Compound  System  Theory  Remark  Result
CoCp(CO)2 adsorbed on Si(100)-(2×1), with one H on each dimer atom  undissociated, 0.85 molecules/nm²  r²SCAN+rVV10  -  total Bader charge summed over the adsorbate atoms, net of nuclear charge -0.02 e; shift in the local vacuum level above the surface upon adsorption -0.14 eV
Mo(NH$_3$)Cl$_4$(ads) on β-Mo$_2$N(001) (Mo/N-term.)  -  rev-vdW-DF2  -  q$_{Bader}$(ads) -1.11 e; work function change upon adsorption at one adsorbate per 1.08 nm² -0.83 eV; highest harmonic wavenumber of the adsorbate 3460 cm^-1
adsorbed Ti(CH$_3$)$_2$ on the Si termination of C49-TiSi$_2$(021) (indexed with a < c < b)  -  rev-vdW-DF2  a bond is so stretched that an adsorbate may be little more than its pieces  q$_{Bader}$(ads) -0.20 e; work function change upon adsorption at one adsorbate per 1.36 nm² -0.78 eV; highest harmonic wavenumber of the adsorbate 3027 cm^-1
cyclo[C(CH2CH3)(O)CHCHCHCH] adsorbed on Rh(111)  -  rev-vdW-DF2  -  q$_{Bader}$(ads) -0.51 e; work function change upon adsorption at one adsorbate per 1.01 nm² -0.77 eV; highest harmonic wavenumber of the adsorbate 3055 cm^-1
Ta(NtBu)(NEt2)3 adsorbed on bare Cu(111)  coverage 0.67 per nm², intact  r²SCAN+rVV10  -  total Bader charge summed over the adsorbate atoms, net of nuclear charge -0.01 e; work function change upon adsorption -0.99 eV
OH on clean Ir(111)  undissociated, 0.98 molecules/nm²  r²SCAN+rVV10  -  total Bader charge summed over the adsorbate atoms, net of nuclear charge -0.42 e; work function change upon adsorption -0.21 eV; absolute Hirshfeld spin moment of the adsorbate 0.00 μB
Mo(NtBu)2(NMe2)2 adsorbed on dried amorphous SiO2, with strained, exposed Si and 1.4 free OH per nm²  undissociated, 0.34 molecules/nm²  r²SCAN+rVV10  one small patch, and a learned potential made the glass; the surface is metastable, as it has a lower form  total Bader charge summed over the adsorbate atoms, net of nuclear charge 0.02 e; shift in the local vacuum level above the surface upon adsorption -1.03 eV
Al(CH3)2 adsorbed on Al-terminated θ-CuAl2(001) precovered with 15.7 Al per nm²  supercell area of 1.46 nm²  rev-vdW-DF2  -  q$_{Bader}$(ads) 0.30 e; adsorption-induced work function change 0.05 eV; highest harmonic wavenumber of the adsorbate 2999 cm^-1
CH$_3$C(CH)CHC(CH)CH$_3$ adsorbed on the Ru(10$\bar{1}$5) surface  -  rev-vdW-DF2  -  q$_{Bader}$(ads) -0.72 e; work function change upon adsorption at one adsorbate per 1.35 nm² -0.53 eV; highest harmonic wavenumber of the adsorbate 3032 cm^-1
CH$_3$C(CH)O/NiSi(111) with mixed Ni/Si termination  -  rev-vdW-DF2  -  q$_{Bader}$(ads) -1.50 e; work function change upon adsorption at one adsorbate per 1.16 nm² -0.73 eV; highest harmonic wavenumber of the adsorbate 3059 cm^-1
CCCCC/IrAl(110) with mixed Al/Ir termination  -  rev-vdW-DF2  -  q$_{Bader}$(ads) -1.54 e; work function change upon adsorption at one adsorbate per 1.02 nm² -0.07 eV; highest harmonic wavenumber of the adsorbate 1735 cm^-1
Hf(NMe2)4 adsorbed on Mo(110), with half a layer of O in threefold hollows (2×1)  undissociated, 0.89 molecules/nm²  r²SCAN+rVV10  partly dissociated, with a bond stretched by over 18%; at best metastable, as a reacted form is lower in r2SCAN+rVV10  total Bader charge summed over the adsorbate atoms, net of nuclear charge 0.29 e; work function change upon adsorption -1.43 eV